First-principles data

We ran r2SCAN+rVV10 on KBa₂O in #67 and found that its magnetization M is 0.04 μB per atom.

When PuHgInSb in #47 is calculated with r2SCAN+rVV10, the zz component of the Hg electric-field-gradient tensor in its principal axis system is 8.23 ×10²¹ V/m², the (V_xx − V_yy)/V_zz at the Hg site is 0.99, the magnitude of the Hg quadrupole coupling constant is 77.0 MHz and the highest Hg NQR frequency is 44.3 MHz.

We ran r2SCAN+U on Ag₂MnTeO₆ in #146 (at 300 K) and found that its median heat-carrier speed in the least thermally conductive direction is 2.4 km/s.

We ran r2SCAN + spin-orbit coupling on LuFePoO₆ in #163 and found that its orbital contribution to the Fe magnetic moment with spins oriented along [1 0 0.13] is 0.014 Bohr magnetons and its orbital contribution to the Fe magnetic moment with spins oriented along [−0.43 0 1] is 0.014 Bohr magnetons.

When Ba₅P₃ in #193 is calculated with r2SCAN+rVV10, the average volume per atom is 35.0 A^3/atom.

We ran HSE06 on the hafnium–vacancy complex (Hf_Al–V_O) in theta-Al₂O₃ (remark: shallow levels aren't counted) and found that its minimum stable charge is -1 e.

We ran r2SCAN on MoN on a BP (110) substrate and found that its interface energy per unit area is 0.57 J/m2.

We ran r2SCAN+rVV10 with HSE06 band edges on monolayer BiOI on Sb(01-12) (remark: this method failed a lab check: a barrier's change between two contacts, against spectra) and found that its electron Schottky barrier is -0.374 eV.